First-principles data

| compound | symmetry | method | incompressibility [GPa] |
|---|---|---|---|
| ErNaCl$_{4}$ | P2/c | PBE | 18 |
| UNiF$_{6}$ | R-3 | r2SCAN+rVV10 | 32 |